At the r2SCAN+SOC level, AlPtTh(10-10) [P-62m, #189] (thickness t = 12.5 Å) shows a WF of 2.97 eV.

According to DFT-LDA, a (100)-oriented film of CoZr2Sc (thickness t ≈ 9 Å (ordered-cell indices)) has a WF of 3.78 eV.

According to r2SCAN meta-GGA, the (001) surface of TaGe [P213] (7.6 Å film) has a WF of 4.22 eV.

According to DFT-LDA, Ni3Sn-type AlLa3(0001) [P63/mmc, #194] (thickness t = 8.1 Å) has a WF of 3.44 eV.

At the rVV10 level, an isolated sheet of ZrSeTe [P63mc, #186] (3 layers thick) shows a WF of 5.03 eV.

At the r2SCAN+D3(BJ)-ATM level, MoTi4HfN6(100) [C2/m, #12] (thickness t = 4.5 Å) shows a WF of 3.50 eV.

According to r2SCAN meta-GGA, GaIn2As2Sb(10-10) [P-3m1, #164] (thickness t = 3.4 Å) has a WF of 4.46 eV.

At the HSE06 hybrid DFT level, Mo2NbTa(100) [Cmm2, #35] (thickness t = 9.5 Å) shows a WF of 3.59 eV.

At the DFT (PBEsol) level, FeSc2Si2(010) [C2/m, #12] (thickness t = 3.9 Å) shows a WF of 3.89 eV.

According to DFT (PBEsol), BiSn2Au3(010) [P21/m, #11] (thickness t = 8.4 Å) has a WF of 4.22 eV.

According to DFT (PBEsol), a (10-10)-oriented film of AlZn2Y3Mg3 (approximately 13 Å thick, indexed in the ordered unit cell, with La on the outermost Y sites) (remark: doubtful: the cells may differ in a second way, such as a distortion that only some of them made, so their differences needn't come from the stated change) has a WF of 2.77 eV.

At the r2SCAN meta-GGA level, NbTi2CN2(001) [I4/mmm, #139] (thickness t = 12.8 Å) shows a WF of 2.99 eV.

At the r2SCAN+SOC level, Sn3Pd2PtY3(10-10) [P-62m, #189] (thickness t = 12.9 Å) shows a WF of 3.18 eV.

At the rVV10 level, an isolated sheet of PtSn2NbS8 [P2/m, #10] (layer number N = 1) (remark: doubtful) shows a WF of 5.83 eV.

At the DFT-LDA level, ScYAsTe(11-20) [R3m, #160] (thickness t = 4.0 Å) shows a WF of 4.20 eV.

At the DFT (PBEsol) level, NiRh2Ge(110) [Fm-3m, #225] (thickness t = 6.2 Å) shows a WF of 4.93 eV.

At the HSE06 hybrid DFT level, InCu8(110) [I4/mmm, #139] (thickness t = 11.0 Å) shows a WF of 4.20 eV.

According to vdW-DF-cx, NiPt2Co(11-20) [R-3m, #166] (thickness t = 4.0 Å) has a WF of 4.80 eV.

According to DFT (PBEsol), Al3CuRu2(110) [P4/mmm, #123] (thickness t = 8.6 Å) has a WF of 4.81 eV.

At the HISS level, a (110)-oriented film of AgZr2Hf (t ≈ 9 Å, outermost Zr atoms replaced with Sc) shows a WF of 3.21 eV.

According to HSEsol, a (110)-oriented film of Hf4C3N (around 11 Å thick, {100} surface in the parent cubic setting, substitutional Si on the outermost C sites) has a WF of 4.48 eV.

According to PBEsol+D3(BJ), Ba3Ge4(100) [Immm, #71] (thickness t = 10.6 Å) has a WF of 2.62 eV.

According to DFT (PBEsol), a (001)-oriented film of Co3Fe4 (around 10 Å thick, {100} surface in the parent cubic setting, substitutional Cr on the outermost Fe sites) has a WF of 4.08 eV.

At the DFT (PBEsol) level, SnPt2SrAs(100) [P21/m, #11] (thickness t = 9.1 Å) shows a WF of 4.01 eV.